Computed values

formula, space group, system, theory, remark, result
Ta3N5, Cmcm, "Au on Ta's site, on the 8f site with 6 N neighbours at a mean 2.09 Å", DD-RSH-CAM, a further charge may be stable, maximum stable charge state 0.00 e; lowest stable net charge -4 e
zinc selenide (ZnSe), -, Bi substituting for Zn, r2SCAN with HSE06 band edges, a further charge may be stable, maximum stable charge state 1 e; lowest stable net charge 0.00 e
alpha-quartz GeO2, P3121, Br on O's site, DFT-HSE06, a further charge may be stable; the carriers may be the host's own; a charge may not be stable; this method missed its lab check, maximum stable charge state 3 e
cadmium telluride (CdTe), -, Ru at an interstitial site, r2SCAN+rVV10 with HSE06 band edges, a lower state may be missing, maximum stable charge state 2 e; lowest stable net charge 0.00 e
orthorhombic silicon carbodiimide nitride (Si2CN4), "Aea2, orthorhombic", Nb substituting for C, r2SCAN with HSE06 band edges, this method missed its lab check, maximum stable charge state 2 e
tetragonal hafnium oxide (HfO2), "P42/nmc, tetragonal", Co substituting for Hf, DD-RSH-CAM, a further charge may be stable; this method missed its lab check, maximum stable charge state 7 e
MgZn3Se4, P-43m, "P on Mg's site, an ordered alloy", DD-RSH-CAM, a further charge may be stable, maximum stable charge state 3 e
zinc-blende GaSb, F-43m, Be on Ga's site, DD-RSH-CAM, this method missed its lab check, maximum stable charge state 0.00 e; lowest stable net charge -1 e
cubic ordered Ga0.25Al0.75P, "P-43m, cubic", "Cd substituting for Al, an ordered alloy", DD-RSH-CAM, this method missed its lab check, maximum stable charge state 0.00 e; lowest stable net charge -1 e
rhombohedral Bi3SbTe6, "R-3m, rhombohedral", "Sn substituting for Te, an ordered alloy, on the 6c site with 3 Bi neighbours at a mean 3.07 Å", DD-RSH-CAM, a charge may not be stable; a further charge may be stable; this method missed its lab check, maximum stable charge state 4 e
triclinic ordered GeSe0.75S0.25, "P-1, triclinic", "Si substituting for Se, an ordered alloy, on the 2i site with 3 Ge neighbours at a mean 2.57 Å", r2SCAN+rVV10 with HSE06 band edges, a further charge may be stable; a charge may not be stable, maximum stable charge state 4 e
YAG (Y3Al5O12), Ia-3d, Ag on Y's site, r2SCAN with HSE06 band edges, the carriers may be the host's own; a charge may not be stable, maximum stable charge state 2 e
tetragonal ordered Mg0.5Zn0.5Se, "P-4m2, tetragonal", "Hf substituting for Mg, an ordered alloy", DD-RSH-CAM, -, maximum stable charge state 2 e; lowest stable net charge -1 e
ferroelectric strontium bismuth tantalate, -, C substituting for Ta, DFT-HSE06, not checked against measurements, maximum stable charge state 3 e; lowest stable net charge -1 e
tetragonal ordered Ga0.5Al0.5Sb, "P-4m2, tetragonal", "Si at an interstitial site, an ordered alloy", r2SCAN+rVV10 with HSE06 band edges, a lower state may be missing, maximum stable charge state 2 e; lowest stable net charge -1 e
cubic ordered AlSb0.125As0.875, "F-43m, cubic", "I substituting for As, an ordered alloy, on the 4b site with 4 Al neighbours at a mean 2.48 Å", DD-RSH-CAM, a further charge may be stable, maximum stable charge state 2 e; lowest stable net charge 0.00 e
luzonite-type Ga0.75Al0.25As, -, "P substituting for Al, an ordered alloy", r2SCAN with HSE06 band edges, -, maximum stable charge state 2 e
ZnTe, F-43m, Pb on Zn's site, r2SCAN+rVV10 with HSE06 band edges, a charge may not be stable; a further charge may be stable, maximum stable charge state 2 e
cubic ordered Mg0.75Cd0.25Te, "P-43m, cubic", "B substituting for Te, an ordered alloy", DFT-HSE06, a lower state may be missing; a charge may not be stable; a further charge may be stable, maximum stable charge state 5 e
monoclinic As2Se3, P21/c, "Nb on As's site, on the 4e site with 3 Se neighbours at a mean 2.43 Å", DD-RSH-CAM, a further charge may be stable, maximum stable charge state 2 e; lowest stable net charge -2 e
zinc-blende boron phosphide, -, Mn substituting for B, r2SCAN with HSE06 band edges, a further charge may be stable; this method missed its lab check, maximum stable charge state 1 e
normal spinel magnesium aluminate, -, Si substituting for Mg, DD-RSH-CAM, a further charge may be stable, maximum stable charge state 2 e; lowest stable net charge 0.00 e
InAl3As4, P-43m, "C on In's site, an ordered alloy", DD-RSH-CAM, this method missed its lab check, maximum stable charge state 1 e; lowest stable net charge -1 e
3R-molybdenum disulfide, "R3m, rhombohedral", Pd substituting for Mo, DD-RSH-CAM, -, maximum stable charge state 0.00 e
wurtzite BeO, P63mc, Pt on Be's site, DFT-HSE06, a further charge may be stable, maximum stable charge state 2 e; lowest stable net charge -4 e
triclinic ordered GeSe0.25S0.75, "P-1, triclinic", "Si substituting for Ge, an ordered alloy, on the 2i site with 3 S neighbours at a mean 2.44 Å", r2SCAN+rVV10 with HSE06 band edges, a charge may not be stable; a further charge may be stable, maximum stable charge state 2 e; lowest stable net charge 0.00 e
cubic ordered Ga0.875Al0.125As, "F-43m, cubic", "Cr at an interstitial site, an ordered alloy", DFT-HSE06, a lower state may be missing; a further charge may be stable; this method missed its lab check, maximum stable charge state 1 e; lowest stable net charge 0.00 e
ordered Hf0.5Zr0.5O2, "P-1, triclinic", "Ag substituting for Zr, an ordered alloy", DFT-HSE06, -, maximum stable charge state 1 e; lowest stable net charge -3 e
alpha-As2Te3, C2/m, interstitial Pd, DD-RSH-CAM, a lower state may be missing; a further charge may be stable; a charge may not be stable; this method missed its lab check, maximum stable charge state 1 e; lowest stable net charge 0.00 e
monoclinic BiSbTe3, "P2/m, monoclinic", "P at an interstitial site, an ordered alloy", DFT-HSE06, a lower state may be missing; a charge may not be stable; a further charge may be stable; this method missed its lab check, maximum stable charge state 3 e; lowest stable net charge -1 e
InAlP2, P-4m2, W on Al's site, r2SCAN with HSE06 band edges, a charge may not be stable, maximum stable charge state 2 e
macedonite (lead titanate), -, Li at an interstitial site, r2SCAN with HSE06 band edges, a lower state may be missing, maximum stable charge state 1 e; lowest stable net charge 0.00 e